First-principles data

H$_2$O$_2$* dissociation to OOH* and H* on Ir(111) with 1.9 preadsorbed methylcyclopentadienyl groups per nm², 1.61 nm² cell | RPBE//rev-vdW-DF2 (remark: any barrier to entering the layer is left out) | energy of the transition state relative to the gas-phase reactant: 0.50 eV
CH$_3$OH* dissociation to CH$_2$OH* + H* on CH$_2$CHCH$_2$/Ru(0001) with 2.9 CH$_2$CHCH$_2$ species/nm², 1.02 nm² cell | optB88-vdW//rev-vdW-DF2 (remark: the same calculation in rev-vdW-DF2 missed its lab check on clean surfaces' barriers; any barrier to entering the layer is left out) | energy of the transition state relative to the gas-phase reactant: 0.32 eV
surface reaction CH$_3$CH(CH$_3$)OH_ads → CH$_3$CH(CH$_3$)O_ads + H_ads on Mo(110) with 10.7 × 10¹⁴ cm⁻² of preadsorbed F, 1.12 nm² cell | RPBE//rev-vdW-DF2 (remark: the layer has a lower arrangement that the search missed; the barrier may be too high, as the path starts above the reactants' lowest state; any barrier to entering the layer is left out) | energy of the transition state relative to the gas-phase reactant: 0.37 eV
the reaction SiHCl3* → SiHCl2* + Cl* on Rh(100) | RPBE//rev-vdW-DF2 (remark: it probably has a faster way to split; further bonds break past the saddle) | energy of the transition state relative to the gas-phase reactant: 0.81 eV
reaction Al(CH3CH(CH2)CH3)3* → Al(CH3CH(CH2)CH3)2* + CH3CH(CH2)CH3* on Al-terminated RuAl(100) precovered with 6.2 CO per nm², 1.61 nm² cell | optB88-vdW//rev-vdW-DF2 (remark: the same calculation in rev-vdW-DF2 missed its lab check on clean surfaces' barriers; the barrier may be far too high, as the path may not begin at the reactant's lowest pose; the layer rearranges into a higher form than its reference, and a lower one may exist; any barrier to entering the layer is left out; only an estimate, as no saddle converged) | energy of the transition state relative to the gas-phase reactant: -0.57 eV